Computed values

| crystal | space group | system | functional | ionisation energy [eV] |
|---|---|---|---|---|
| olivine Mn2GeS4 (100) surface | - | Mn-terminated, with 2 S beneath, from the bulk band edges | DFT-r2SCAN | 5.93 |
| NiScON (001) surface | P4/mmm | NiO-terminated, with ScN beneath, from the bulk band edges | DFT-HSE06 | 4.44 |
| Ca4MgS5 | Immm | (105) surface, ending in Ca4MgS5 over Ca4MgS5, from the bulk band edges | DFT-HSE06 | 5.42 |
| BaMoO4 (010) surface | C2/m | terminated by 2 O (out of MoO2), with Mo (out of MoO2) and Ba beneath, from the bulk band edges | DFT-r2SCAN | 7.78 |
| LaY15O24 (001) surface | C2 | YO3-terminated, with LaY beneath, from the bulk band edges | DFT-HSE06 | 5.48 |
| Rb2PtI6 | Fm-3m | (111) surface, ending in RbI3 over Pt, from the bulk band edges | DFT-HSE06 | 5.95 |
| Ba12Cl5F19 (11-20) surface | P-62m | terminated by 2 F, with 2 Cl beneath, from the bulk band edges | DFT-HSE06 | 8.05 |
| Y2CoF8 (001) surface | C2/m | terminated by F (out of 3 F), with Co beneath, from the bulk band edges | r2SCAN+U | 8.82 |
| GeAsSe | Pnna | (001) surface, ending in 2 Se over 2 As, from the bulk band edges | r2SCAN+rVV10 | 5.83 |
| MgInBr3 (101) surface | Pnma | Br-terminated, with In beneath, from the bulk band edges | DFT-HSE06 | 6.34 |
| LaMoO4F | C2/m | (001) surface, ending in O over Mo, from the bulk band edges | DFT-HSE06 | 9.74 |
| C10H4O4Pb (100) surface | P-1 | terminated by PbO (out of PbCO3), with half a plane of H, C, O, CO2 (out of PbCO3) and 2 C beneath, from the bulk band edges | r2SCAN+rVV10 | 6.02 |